Compound; Case; Method; Remark; Fermi level, counted upwards from the conduction band minimum, at which the ion takes two electrons and parts into a neutral O vacancy and a distant ion (charge +1) [eV]
substitutional chlorine impurity (Cl_O) in an amorphous oxide of Ga and Zn in the atomic ratio 1:2; at an O site originally bonded to Ga at 1.86 Å, Ga at 1.88 Å, Zn at 1.96 Å; r²SCAN; "a learned potential made the glass; not checked against measurements; one site in one model; includes a lasting rearrangement of the glass"; 0.22
substitutional fluorine impurity (F_O) in an amorphous oxide of Ga and Zn in the atomic ratio 2:1; at an O site originally bonded to Ga at 1.84 Å, Ga at 1.86 Å, Ga at 1.89 Å; HSE; "a learned potential made the glass; not checked against measurements; one site in one model; a lower form exists"; 0.22
Cl on O's site in amorphous In-Ga oxide (In:Ga = 1:5); at an O site originally bonded to Ga at 1.87 Å, Ga at 1.89 Å, In at 2.13 Å; HSE06 (relaxed in HSE06); "a learned potential made the glass; not checked against measurements; one site in one model; includes a lasting rearrangement of the glass"; 0.30
fluorine incorporated in place of oxygen in a low-density amorphous InGaZnO4 network (mass density 5.53 g/cm³); at an O site originally bonded to Ga at 1.86 Å, Zn at 1.94 Å, In at 2.32 Å, In at 2.40 Å; r²SCAN; "a learned potential made the glass; not checked against measurements; one site in one model"; 0.58
F_O defect in a-In-Ga-Zn-O with a cation ratio of In:Ga:Zn = 3:2:1; at an O site originally bonded to Ga at 1.82 Å, Zn at 1.88 Å, In at 2.14 Å; HSE; "a learned potential made the glass; not checked against measurements; one site in one model"; 0.54
substitutional chlorine impurity (Cl_O) in an amorphous oxide of In and Ga in the atomic ratio 1:1; mean over sites; r²SCAN; "a learned potential made the glass; not checked against measurements; the sites that gave a value needn't be typical"; 0.80